crystal, space group, system, functional, result
Ir4MnRe3, "Pmm2, orthorhombic", -, "r²SCAN, from the Fermi surface", mean plasma frequency 3.37 eV
F6HgSn, "R-3, rhombohedral", -, r²SCAN+rVV10, modulus of rigidity 12 GPa; Young's modulus of elasticity 31 GPa
lanthanum monosilicide, "Cmcm, orthorhombic", -, r²SCAN+rVV10, magnetic moment per atom 0.00 Bohr magnetons per atom
Nb16InPbSi6C8, P-6, -, DFT (PBEsol), mass density 7.59 g/cm^3; signed distance to the hull of all other phases (positive above) 96 meV atom⁻¹; total density of states (TDOS) at E_F 0.39 per eV per atom
Al5Ru8Ta3, "I4/mmm, tetragonal", (101)-oriented surface, r2SCAN meta-GGA, γ_surf 2.95 J/m^2
Cu16O24Sr7Zn, "P1, triclinic", -, r²SCAN+U, modulus of rigidity 47 GPa; Young's modulus of elasticity 123 GPa
AlGaO3, "Pna21, orthorhombic", -, r2SCAN meta-GGA, shallow-donor binding energy in the hydrogenic effective-mass approximation 37.0 meV; effective donor Bohr radius a_D 14.9 angstrom; static dielectric constant for point-charge screening 12.9
Cd2F6Hg, "P3112, trigonal", -, r²SCAN+rVV10, atomic volume 13.2 Å^3/atom